Crystal  Case  Functional  Remark  Hf 4f7/2 core-level binding energy (CLBE, from the surface's pre-adsorption vacuum level, aligned to one measured peak) [eV]
(-111)-oriented monoclinic HfO2 after surface hydroxylation (2.3 × 10¹⁴ terminal and 2.3 × 10¹⁴ bridging OH groups/cm²)  surface Hf atom (bonded to 6 O, and to O of the adsorbate; 1.8 Å below the adsorbate-free surface's top heavy atom; one of 2 alike) beside reacted acetylacetone (enol) (split into C5H7O2 (on Hf) and H (on O)), coverage 0.76 per nm²  HSE06 ΔSCF on r2SCAN+rVV10 geometries  its lab check passed, but had no case like this; its calibration, in a metal, may not carry over; other products may be lower; less sure for a transition metal in a compound  21.43
α-cristobalite SiO2(101) slab with single (Q3) silanols at a coverage of 4.9 nm⁻²  Hf atom (in CHCl2HfO2; bonded to 2 O and 2 Cl, and to 2 O of the surface) of the adsorbed product of the step O-HfCl3* + HCOOH → O-HfCl2(O2CH)* + HCl (earlier: HfCl4 binds at O-H and loses Cl as HCl), coverage 0.61 per nm²  PBEsol ΔSCF on r2SCAN+rVV10 geometries  its lab check passed, but had no case like this; its calibration, in a metal, may not carry over; the product may have lower forms; less sure for a transition metal in a compound  22.95
bare (0001) β-Si3N4  Hf atom (bonded to 4 Cl, and to 3 N of the surface) of intact adsorbed HfCl4, coverage 0.67 per nm²  PBEsol ΔSCF on r2SCAN+rVV10 geometries  its lab check passed, but had no case like this; the surface is metastable, as it has a lower form; partly dissociated, with a bond stretched by over 18%; its calibration, in a metal, may not carry over; less sure, as electrons probably drifted into a level that the hole pulls down; less sure for a transition metal in a compound  22.14